r2SCAN gives Mg2Rh (space group Cmcm) a mean Bader charge (Mg) of 1.50 e and a mean Bader charge (Rh) of -3.00 e.